{"compound": "cubic Ba2BiZnO6", "space_group": "Fm-3m", "method": "DFT-r2SCAN", "net spin moment (with spin-orbit coupling) [μB per formula unit]": 0.75}
{"compound": "monoclinic Cu2Mg3Si4O14", "space_group": "C2/c", "method": "DFT-r2SCAN", "mean Bader basin volume (Cu) [Å³]": 8.7, "mean Bader basin volume (Mg) [Å³]": 5.5, "mean Bader basin volume (Si) [Å³]": 2.7, "mean Bader basin volume (O) [Å³]": 15.3}
{"compound": "tetragonal K2Ca2BiP", "space_group": "P4mm", "method": "r2SCAN shifted to the HSE06 gap with spin–orbit coupling", "refractive index at 589 nm (across c)": 3.02, "refractive index at 589 nm (along c)": 3.14}
{"compound": "Ti3TaFe8", "space_group": "R3m", "method": "DFT-r2SCAN", "mean Bader charge (Ti) [e]": 1.31, "mean Bader charge (Ta) [e]": 0.75, "mean Bader charge (Fe) [e]": -0.58}